First-principles data

low-pressure BMg₃N₃ by a search for surface states (r2SCAN) => theoretical in-gap extent of unoccupied surface states below the bulk CBM 0.00 eV, theoretical extent of occupied surface states into the band gap 0.26 eV, theoretical part of the energy gap Eg taken up by surface states 0.26 eV
MgN₂Ti (R-3m) by a search for surface states (r2SCAN) => theoretical in-gap extent of unoccupied surface states below the bulk CBM 0.00 eV, theoretical extent of occupied surface states into the band gap 0.00 eV, theoretical part of the energy gap Eg taken up by surface states 0.00 eV
O₄SrTm₂ (Pnma) by a search for surface states (r2SCAN) (remark: 4f levels left out) => theoretical in-gap extent of unoccupied surface states below the bulk CBM 0.61 eV, theoretical extent of occupied surface states into the band gap 0.29 eV, theoretical part of the energy gap Eg taken up by surface states 0.91 eV
Ca₃CrN₄ (Pmn2₁) by a search for surface states (r2SCAN) (remark: may differ on a face or cut of like energy) => theoretical in-gap extent of unoccupied surface states below the bulk CBM 0.33 eV, theoretical extent of occupied surface states into the band gap 0.35 eV, theoretical part of the energy gap Eg taken up by surface states 0.68 eV
GaGeO₃ (P-31m) by a search for surface states (r2SCAN) (remark: may differ on a face or cut of like energy) => theoretical in-gap extent of unoccupied surface states below the bulk CBM 0.11 eV, theoretical extent of occupied surface states into the band gap 0.10 eV, theoretical part of the energy gap Eg taken up by surface states 0.21 eV
CdN₂Si (Pna2₁) by a search for surface states (r2SCAN) => theoretical in-gap extent of unoccupied surface states below the bulk CBM 0.18 eV, theoretical extent of occupied surface states into the band gap 0.30 eV, theoretical part of the energy gap Eg taken up by surface states 0.49 eV
AgSTl (Pnma) by a search for surface states (r2SCAN+rVV10) => theoretical in-gap extent of unoccupied surface states below the bulk CBM 0.00 eV, theoretical extent of occupied surface states into the band gap 0.05 eV, theoretical part of the energy gap Eg taken up by surface states 0.05 eV
Ca2Ta2O7 (Fd-3m) by a search for surface states (r2SCAN) (remark: a learned potential puts a cut that couldn't be used 0.16 J/m² lower) => theoretical in-gap extent of unoccupied surface states below the bulk CBM 0.16 eV, theoretical extent of occupied surface states into the band gap 0.38 eV, theoretical part of the energy gap Eg taken up by surface states 0.54 eV
Cd₂S₃Zn (Cc) by a search for surface states (r2SCAN+rVV10) (remark: may differ on a face or cut of like energy) => theoretical in-gap extent of unoccupied surface states below the bulk CBM 0.00 eV, theoretical extent of occupied surface states into the band gap 0.00 eV, theoretical part of the energy gap Eg taken up by surface states 0.00 eV
γ-N₄Si₃ by a search for surface states (r2SCAN) (remark: may differ on a face or cut of like energy) => theoretical in-gap extent of unoccupied surface states below the bulk CBM 3.18 eV, theoretical extent of occupied surface states into the band gap 0.53 eV, theoretical part of the energy gap Eg taken up by surface states 3.72 eV
Ag2Te4O11 (P-1) by a search for surface states (r2SCAN) => theoretical in-gap extent of unoccupied surface states below the bulk CBM 0.04 eV, theoretical extent of occupied surface states into the band gap 0.00 eV, theoretical part of the energy gap Eg taken up by surface states 0.04 eV
Al2GeSe (I-42d) by a search for surface states (r2SCAN) (remark: may differ on a face or cut of like energy) => theoretical in-gap extent of unoccupied surface states below the bulk CBM 0.46 eV, theoretical extent of occupied surface states into the band gap 0.07 eV, theoretical part of the energy gap Eg taken up by surface states 0.53 eV
BaMg₂P₂ (P-3m1) by a search for surface states (r2SCAN+rVV10) => theoretical in-gap extent of unoccupied surface states below the bulk CBM 0.00 eV, theoretical extent of occupied surface states into the band gap 0.00 eV, theoretical part of the energy gap Eg taken up by surface states 0.00 eV
Tl2ZnGeTe4 (I-42m) by a search for surface states (r2SCAN) (remark: may differ on a face or cut of like energy; a narrow gap among heavy atoms, without spin-orbit coupling) => theoretical in-gap extent of unoccupied surface states below the bulk CBM 0.00 eV, theoretical extent of occupied surface states into the band gap 0.00 eV, theoretical part of the energy gap Eg taken up by surface states 0.00 eV
tetragonal MoO₄Sr by a search for surface states (r2SCAN) => theoretical in-gap extent of unoccupied surface states below the bulk CBM 0.00 eV, theoretical extent of occupied surface states into the band gap 0.07 eV, theoretical part of the energy gap Eg taken up by surface states 0.07 eV
N₄Zr₃ (Pnma) by a search for surface states (r2SCAN) (remark: may differ on a face or cut of like energy) => theoretical in-gap extent of unoccupied surface states below the bulk CBM 0.00 eV, theoretical extent of occupied surface states into the band gap 0.00 eV, theoretical part of the energy gap Eg taken up by surface states 0.00 eV
ZnSn(BO3)2 (R-3) by a search for surface states (r2SCAN) (remark: may differ on a face or cut of like energy) => theoretical in-gap extent of unoccupied surface states below the bulk CBM 0.01 eV, theoretical extent of occupied surface states into the band gap 0.32 eV, theoretical part of the energy gap Eg taken up by surface states 0.33 eV
O₆Sc₃Y (P2₁/m) by a search for surface states (r2SCAN) => theoretical in-gap extent of unoccupied surface states below the bulk CBM 0.04 eV, theoretical extent of occupied surface states into the band gap 0.34 eV, theoretical part of the energy gap Eg taken up by surface states 0.38 eV
AlAsGaP (R3m) by a search for surface states (r2SCAN) (remark: may differ on a face or cut of like energy) => theoretical in-gap extent of unoccupied surface states below the bulk CBM 0.32 eV, theoretical extent of occupied surface states into the band gap 0.00 eV, theoretical part of the energy gap Eg taken up by surface states 0.32 eV
OsSbTe (P2₁/c) by a search for surface states (r2SCAN) (remark: may differ on a face or cut of like energy) => theoretical in-gap extent of unoccupied surface states below the bulk CBM 0.43 eV, theoretical extent of occupied surface states into the band gap 0.30 eV, theoretical part of the energy gap Eg taken up by surface states 0.73 eV
O₁₃Te₅Y₂ (P-1) by a search for surface states (r2SCAN) => theoretical in-gap extent of unoccupied surface states below the bulk CBM 0.08 eV, theoretical extent of occupied surface states into the band gap 0.00 eV, theoretical part of the energy gap Eg taken up by surface states 0.08 eV
BeGa₂S₄ (I-42m) by a search for surface states (r2SCAN) => theoretical in-gap extent of unoccupied surface states below the bulk CBM 0.00 eV, theoretical extent of occupied surface states into the band gap 0.18 eV, theoretical part of the energy gap Eg taken up by surface states 0.18 eV
MgZnSi2P4 (I-4) by a search for surface states (r2SCAN+rVV10) (remark: may differ on a face or cut of like energy) => theoretical in-gap extent of unoccupied surface states below the bulk CBM 0.35 eV, theoretical extent of occupied surface states into the band gap 0.00 eV, theoretical part of the energy gap Eg taken up by surface states 0.35 eV
Zn8Te7S (F-43m) by a search for surface states (r2SCAN+rVV10) => theoretical in-gap extent of unoccupied surface states below the bulk CBM 0.00 eV, theoretical extent of occupied surface states into the band gap 0.00 eV, theoretical part of the energy gap Eg taken up by surface states 0.00 eV